DFT (r2SCAN) predicts that radium titanium oxide (Ra2TiO4) [No. 12] has a net magnetic moment of 0.00 μB/atom.
r²SCAN+rVV10 predicts that Y2Re2I [R-3m] has a net magnetic moment of 0.00 μB/atom.
DFT (PBE) predicts that strontium beryllium molybdenum nitride (Sr2BeMoN4) [No. 82] has a net magnetic moment of 0.00 μB/atom.
hybrid DFT (HSE06) gives KClO3 [R3m] a net magnetic moment of 0.00 μB/atom.
r²SCAN+D4 predicts that thorium nitride bromide (ThNBr) [No. 129] has a net magnetic moment of 0.00 μB/atom.
DFT (PBEsol) predicts that AuPbSb [P63/mmc] has a net magnetic moment of 0.00 μB/atom.
r²SCAN+rVV10 predicts that double perovskite Cs2LiLuCl6 has a net magnetic moment of 0.00 μB/atom.
r²SCAN+rVV10 gives lanthanum thorium beryllium silicide (LaThBeSi3) [No. 25] a net magnetic moment of 0.00 μB/atom.
r²SCAN+rVV10 predicts that AgGa3As2Se2 [No. 115] has a net magnetic moment of 0.00 μB/atom.
DFT (PBE) gives CaRh6P4 [P-6m2] a net magnetic moment of 0.00 μB/atom.
r²SCAN+rVV10 predicts that GePH [P3m1] has a net magnetic moment of 0.00 μB/atom.
DFT (r2SCAN) predicts that intermetallic PdSn2 [No. 225] has a net magnetic moment of 0.00 μB/atom.